First-principles data

Compound & Space group & Case & Method & Remark & Result \\
\hline
monoclinic HfO2 & P2_1/c & complex formed by an O monovacancy and Si substituting for Hf (VO–SiHf), O site in a shell of 3 Hf, mean radius 2.08 Å, charge states -1 and -2 with net moments of 1 μB and 0 μB respectively & HISS & the host also self-traps holes; such values missed their lab check & E_em^vert (h⁺ capture, initial q = -2) 5.11 eV \\
4H-SiC & P63mc & Mg on Si's site next to Si on C's site, on the quasi-cubic site of C and the quasi-cubic site of Si, net spin 1 μB at charge -1 and 0 μB at charge -2 & DFT-r2SCAN & the pair isn't bound at some charges; such energies were too low in their lab check & classical (Franck-Condon) emission energy for radiative electron capture at charge -1 0.28 eV; vertical optical ionization energy, electron to the conduction band, initial charge state -2 0.89 eV; E_em^vert (h⁺ capture, initial q = -2) 1.72 eV; vertical photoionisation energy for hole release from charge state -1 2.33 eV \\